formula, space group, case, theory, remark, result
polar orthorhombic (Pca21) HfO2 with Zr on 50% of the cation sites, -, "stress-free, one quasi-random Hf16Zr16O64 cell, single domain, axis 1 the long one and 3 along the polarization as counted from fluorite", DFT (LDA), not checked against measurements, piezoelectric constant e33 -1.61 C/m²; piezoelectric constant e31 -1.24 C/m²; piezoelectric constant e32 -1.52 C/m²; piezoelectric constant e15 -0.17 C/m²; piezoelectric constant e24 0.74 C/m²
(10-14) NiCl2, -, "reaction Ni(C2H5)* + Cl* + C2H6(g) → Ni(C2H5)2* + HCl(g) at a top Ni atom (originally bonded to 5 Cl), 1.44 nm² cell", r²SCAN+rVV10, not checked against measurements; another spin state is close in energy; includes a rearrangement of the surface, reaction energy of the ligand's uptake 1.78 eV
zirconium trialuminide, I4/mmm, "Va_Al center, site of multiplicity 4 and symmetry 4mm, D023 structure", RPBE + dilute-defect thermodynamics, the same calculation in r2SCAN missed its lab check on diffusion in compounds, effective (Arrhenius) formation energy at 300 °C (stoichiometric crystal) 1.39 eV; effective (Arrhenius) formation energy at 300 °C (0.2 at.% excess Al) 1.85 eV; effective (Arrhenius) formation energy at 300 °C (0.2 at.% excess Zr) 1.03 eV
gaseous Nb(SH)3, -, name: tris(sulfanyl)niobium, ωB97M-V without VV10//ωB97X-D3(BJ), -, dipole moment 1.13 D
wurtzite ZnO alloyed with Mg at 33.3% of the cation sites, -, "(0001) film at +1% biaxial strain, one quasi-random Zn32Mg16O48 cell, uniform polarization reversal through the layered hexagonal structure", DFT (LDA), not checked against measurements, "switching barrier 155.9 meV per formula unit; energy of the reversed state relative to the start, with the dopants left in place -0.1 meV per formula unit"
elemental ruthenium, P63/mmc, "unsupported 1.35-nm-thick nanosheet with (11-20) faces, made, 10 atomic layers, 300 K, current along [0001], by projection on atomic spheres", DFT-r2SCAN, "magnetic here, unlike the bulk, perhaps spuriously; functionals differ widely on its moments", share of the ballistic conductance (layer 1 from the top) 12.6 %; share of the ballistic conductance (layer 2 from the top) 9.6 %; share of the ballistic conductance (layer 3 from the top) 9.5 %; share of the ballistic conductance (layer 4 from the top) 9.1 %; share of the ballistic conductance (layer 5 from the top) 9.2 %
gaseous NiClBr, -, name: bromochloronickel, ωB97M-V//ωB97X-D3(BJ), -, ground-state spin multiplicity 3
free pair of neutral niobium and palladium atoms, -, "lowest electronic state found, spin-unrestricted", scalar-relativistic r²SCAN, -, net number of unpaired spins (1.4 Å apart) 3; net number of unpaired spins (1.5 Å apart) 3; net number of unpaired spins (1.6 Å apart) 3; net number of unpaired spins (1.8 Å apart) 3; net number of unpaired spins (2 Å apart) 3; net number of unpaired spins (2.2 Å apart) 3
gaseous CF4, -, name: carbon tetrafluoride, ωB97X-D3(BJ), -, zero-point energy 0.467 eV; lowest harmonic wavenumber 430 cm-1; highest harmonic wavenumber 1289 cm-1
transition state in the aqueous cleavage of the Sn-N bond of Sn(OH)3-NHSn(OH)3 (a cluster model of the oxidised surface of a nitride of Sn) by water, -, "3 further explicit waters, in pure water, hydrolysis; at this point: Sn-N breaks", B3LYP-D4/C-PCM, -, Sn-N distance (bond to the leaving group) 3.203 Å; magnitude of the imaginary frequency 147 cm-1
base-centered orthorhombic (BCO) titanium nickelide, -, "r2SCAN structure, axes a < c < b", LAK + Boltzmann transport with a constant relaxation time, the same calculation in r2SCAN missed its lab check on Hall coefficients for a constant mean free path, ordinary weak-field Hall coefficient at 295 K (negative if electron-like) (field along a) -6.57 ×10⁻¹⁰ m³/C; ordinary weak-field Hall coefficient at 295 K (negative if electron-like) (field along b) -0.271 ×10⁻¹⁰ m³/C; ordinary weak-field Hall coefficient at 295 K (negative if electron-like) (field along c) -3.32 ×10⁻¹⁰ m³/C; ordinary weak-field Hall coefficient at 295 K (negative if electron-like) (averaged over directions) -3.39 ×10⁻¹⁰ m³/C
CH3NH(a) → CH2NH(a) + H(a) on the Al-terminated (100) face of RuAl, -, -, rev-vdW-DF2, not checked against measurements, reaction energy (each species adsorbed separately) 0.62 eV
bare W(110) as against amorphous SiO2 with 4.1 × 10¹⁴ OH/cm², -, "initial uptake of tetrakis(dimethylamido)zirconium after the inhibitor (dimethylamino)trimethylsilane (100 Pa; a full layer wherever it stays), precursor at 10 Pa", transition-state theory on r²SCAN+rVV10 (no better than guessing on published processes), "this method missed its lab check on sticking probabilities; first steps on ideal surfaces, not a film's selectivity; one patch of a glass that a learned potential made; the slab has a lower form; this approach missed its lab check on selectivity; uptake on SiO2 may be too high; uptake on W(110) may be too high", log10 of the uptake rate on W(110) over that on SiO2 (150 °C) 8.2; log10 of the uptake rate on W(110) over that on SiO2 (250 °C) 6.4
hydrogen-passivated Si0.5Ge0.5(100)-2×1 surface with a single H bonded to every dimer atom, -, "etch step (*Ge)(*GeH)(*Si)Si(OH) + H2O(g) + H2O(g) → (*Ge)(*GeH)Si(OH)2 + *SiH + H2O(g) (H2O breaking the Si-Si back bond, with a second H2O as the proton's relay), at the Si that starts bonded to O at 1.66, Si at 2.36, Ge at 2.41 and Ge at 2.47 Å, whose 2.36 Å bond breaks, 1.22 nm² cell", r²SCAN+rVV10, "its k-points omit Γ, so the gap may be too wide; one random arrangement of the alloy", "highest occupied level of the slab (before the step, relative to vacuum) -4.92 eV; lowest unoccupied level of the slab (before the step, relative to vacuum) -3.29 eV; highest occupied level of the slab (after the step, with any gaseous product gone, relative to vacuum) -4.94 eV"
BMe3 adsorbed on bare C54-TiSi2(001), -, "coverage 0.64 per nm², intact", optB88-vdW, "the thin slab distorts; the surface is metastable, as it has a lower form; a bond of the surface opens", shortest bond from adsorbate C to surface Ti 2.51 Å
gaseous GeCl⁻, -, "triplet, anion of: chlorogermylidyne radical", PBE0-D3(BJ)//ωB97X-D3(BJ), "the singlet is spin-contaminated, so the true gap is probably about twice this", electronic energy of the singlet relative to the triplet 0.24 eV
Ge (Fd-3m) with Tl on 0.781% of the Ge sites (3.4×10²⁰ cm⁻³), -, "periodic array of neutral dopants, at the undoped r2SCAN lattice, no spin-orbit coupling, conduction band edge taken at L", TASK on r²SCAN geometries, not checked against measurements, "dopant scattering potential for holes (rms matrix element times cell volume, between states 0.48 Å⁻¹ apart and 0.28 eV from the band edge) 100 eV Å³"
"initially bare β-Si3N4(10-10), after replacing 2 N by 3 O at 2.3 places per nm²", -, "reaction 2 N(surface) + 3/2 O2(g) → 3 O(surface) + N2(g), 1.32 nm² cell", r²SCAN+rVV10, "not checked against measurements; a rebuilt layer, which a real surface needn't reach", mean reaction energy (from zero up to this coverage) -12.64 eV
Ti(0001) with one Ti atom 2.2 Å below the surface replaced by Cl, -, Cl relaxes off the site, BEEF-vdW on rescaled rev-vdW-DF2 geometries, "the same calculation in rev-vdW-DF2 missed its lab check on pure metals; magnetic, but relaxed without spin; a whole plane shifted sideways, so it may depend on the slab's size; metastable, as a structure with a displaced host atom lies lower", "substitution energy (Cl taken from gaseous HCl minus ½ H2, Ti returned to solid Ti) 1.23 eV"
non-crystalline InGaZnO4, -, "13 O atoms (those within 4 Å of the defect) at an O vacancy (charge +2; the missing O was bonded to 1 In and 2 Zn; nearest metals In at 2.2 Å, Zn at 2.4 Å, Zn at 2.5 Å, Ga at 2.7 Å and Ga at 2.8 Å)", DFT-r2SCAN, "not checked against measurements; a learned potential made the glass; without the cell's charged background, about 0.2 eV higher per unit of positive charge", mean initial-state O 1s binding-energy shift (relative to the same atoms without the defect) 0.19 eV
"polar orthorhombic HfO2 whose cation sites are 6.25% Gd and 3.12% Si, with 1.56% of the O sites vacant to compensate", -, "stress-free, one quasi-random Hf29Gd2SiO63 cell, uniform polarization reversal with the polar and spacer layers swapping roles", DFT-r2SCAN, not checked against measurements; includes an atom's hop to another site; another path to the same state is lower, switching barrier 70.9 meV per formula unit
the gas-phase dissociative ionization e⁻ + CH2 → CH⁺ + H + 2 e⁻, -, -, CCSD(T)//ωB97X-D3(BJ), not checked against measurements, thermochemical threshold energy at 0 K 14.87 eV
gaseous GaMe(nPr)⁻, -, "singlet, anion of: methyl(propyl)gallium", ωB97X-D3(BJ), -, Ga-C distance (center to ligand) 2.093 Å; C-Ga-C angle 95 degrees
Co_Mo-V_S defect pair in a free-standing 2H-MoS2 monolayer, -, -, r²SCAN+rVV10, "a lower bound, as the guest's own compounds aren't counted; not checked against measurements", "formation energy when neutral (Mo-rich, with Co from hcp Co) 3.86 eV; formation energy when neutral (S-rich, with Co from hcp Co) 2.47 eV"
aqueous [Sc(C2H6O7P2)(H2O)5]⁺, -, "capped trigonal prismatic, singlet, ligand bound by 2 phosphoryl O, protonated at alcohol O and phosphoryl O ×2; ligand, in any protonation state: 1-hydroxyethane-1,1-diphosphonate", B3LYP-D4/C-PCM with 12 explicit outer waters, -, mean bond length from Sc to the ligand's phosphoryl O 2.115 Å; mean bond length from Sc to water 2.222 Å; number of hydrogen bonds donated to the outer waters 9; number of hydrogen bonds accepted from the outer waters 7
gaseous Ir(MeCp)(cod), -, "name: (1,5-cyclooctadiene)(methylcyclopentadienyl)iridium", binary-encounter-Bethe (BEB) theory on Hartree-Fock orbitals with an ωB97M-V threshold, not checked against measurements; Hartree-Fock's electronic state may differ from DFT's, peak total electron-impact ionization cross section 38.9 Å²; electron energy at the peak of the ionization cross section 74 eV
"hydroxylated hexagonal La2O3(0001), with 10.0 OH per nm²", -, "surface O atom (bonded to 2 La, and to Hf of the adsorbate; 0.2 Å below the adsorbate-free surface's top heavy atom; one of 2 alike) beside the adsorbed product of the step O-H* + O-Hf(NEtMe)3* → (O)2Hf(NEtMe)2* + HNEtMe (earlier: Hf(NEtMe)4 binds at O-H and loses NEtMe as HNEtMe), coverage 0.83 per nm²", HSE06 ΔSCF on r²SCAN+rVV10 geometries, "its lab check passed, but had no case like this; one of several forms of this termination; the surface is metastable, as it has a lower form; the product may have lower forms; a little less sure, as it converged slowly", "core-level O 1s binding energy (from the vacuum level of the adsorbate-free surface, calibrated to one measured line) 532.47 eV"
substitutional Hf on the Ta site in amorphous Ru50Ta50, -, mean over sites, DFT-r2SCAN, a learned potential made the glass, Bader charge of Hf 1.44 e; Bader volume of Hf 13.2 Å³; magnetic moment of Hf 0.0 μB; distance from Hf to its nearest atom 2.68 Å
amorphous ternary oxide containing indium and gallium in a mole ratio of 1 to 1, -, "O atom (bonded to 1 In and 2 Ga; 3.80 Å from the defect) at an O vacancy holding one H (charge -1; as H on metal; the missing O was bonded to 3 In and 1 Ga; nearest metals In at 2.0 Å, Ga at 2.1 Å, In at 2.2 Å, In at 2.4 Å and Ga at 3.2 Å)", HSE06 on r²SCAN geometries, "such values missed their lab check; a learned potential made the glass; it may ionize in a larger cell; metals trap two of the electrons, and in HSE06 such forms are almost never as stable as charge +1", quadrupole coupling C_Q of ¹⁷O 5.31 MHz
8-formula-unit anatase TiO2 cell containing 1 substitutional Mg_Ti and 2 interstitial H_i, -, "lowest arrangement found, stress-free, space group P1, the ideal anatase cell's axes a ≤ b", r²SCAN+rVV10, not checked against measurements; includes local shifts around the defects, mean polar displacement of Ti along a 0.005 Å; mean polar displacement of Ti along b 0.035 Å; mean polar displacement of Ti along c 0.002 Å; ionic polarization from formal charges 3.5 μC/cm²
gaseous Ga(NEt2)3, -, -, PBE0-D3(BJ), -, dipole moment 0.36 D; HOMO energy -5.63 eV; calculated HOMO-LUMO gap 5.41 eV; zero-point energy 1093.7 kJ/mol; standard entropy at 298 K 658 J/(mol K); harmonic wavenumber of the strongest infrared band 2950 cm-1
metallic silver, Fm-3m, "Cu_Ag center, 108-site supercell", DFT-r2SCAN, -, Bader charge of Cu 0.10 e; shortest Cu-Ag distance 2.86 Å; displacement of Cu off the lattice site 0.00 Å; coordination number of Cu 12; relaxation volume -6.3 Å³; isotropic value of the elastic dipole tensor -4.1 eV